FeMnO₆Sr₂ in P4/mmm
functional: PET-OMat-S (machine-learned potential)
G_VRH: 83.30 GPa
Young's modulus E in the Hill approximation: 204.1 GPa
stiffness matrix element C11: 239.5 GPa
stiffness matrix element C12: 63.57 GPa
stiffness matrix element C13: 67.85 GPa
stiffness matrix element C33: 234.7 GPa

HfSi₄Ta₂Zr in Pmm2, (001) in-plane biaxial strain of -1%
functional: PET-OMat-S (machine-learned potential)
atomic volume: 17 Å³ per atom

NaORb in P4/nmm, under 6 GPa
functional: WC
atomic volume: 18 Å³ per atom

CoNiO₂ in R3̄m, uniaxial strain ∥ [0001]: +0.75%
functional: DFT (PBEsol)
magnetic moment per atom: 0.2 μB per atom

AlBiGaInSb₄ in Aem2, (100) in-plane biaxial strain of -2%
functional: DFT (PBEsol)
DOS within ~0.4 eV of EF: 0.277 states/eV per atom
E_strain: 4.881 meV/atom
half-trace of the in-plane stress tensor (compression negative): -1.061 GPa

AlInN₄Sc₂ in P2/m, uniaxial strain ∥ [001]: +0.75%
functional: MACE-MPA-0 (machine-learned potential)
atomic volume: 11 Å³ per atom

WMo in C2/m
functional: DFT (PBEsol)
calculated E_gap: 0.0 eV

Al4SbP3 in P-43m
functional: r2SCAN meta-GGA
Poisson's ratio νH in the Hill approximation: 0.259
hardness (Vickers, empirical estimate): 6.866 GPa
aggregate compressional wave velocity VP: 6.864 km s⁻¹
polycrystalline shear wave velocity: 3.914 km s⁻¹
elastic Debye temperature θD: 458.3 K

CrCoSeTe in P3m1
functional: DFT (PBEsol)
DOS within ~0.2 eV of EF: 0.590 states/eV per atom
Fermi velocity averaged over the Fermi surface: 2.541 10⁵ m/s
spin polarization near the Fermi level: 3.72 %
maximum local spin moment: 3.072 μB

Mg3ZnSe4 in Pm-3m
functional: PBEsol+D3(BJ)
calculated E_gap: 0.0 eV

GeS in P-6m2
functional: DFT (PBEsol)
calculated density: 4.595 g/cm3
average nearest-neighbor distance: 2.688 Å
unit-cell edge length a: 3.532 Å
c: 3.503 Å
average distance from the Ge site to its 6 nearest neighbors: 2.688 Å
experiment: GeS (amorphous): density 3.31 g/cm³ (freshly precipitated powder)

AlAs₂Ga₂P in P3m1, (0001) in-plane biaxial strain of +1%
functional: DFT (PBE)
unit-cell edge length a: 4.045 Å
c: 9.758 Å
calculated density: 4.171 g/cm3
average nearest-neighbor distance: 2.443 Å
smallest first-neighbour distance of gallium: 2.451 Å
first-shell Ga bond distance (max.): 2.487 Å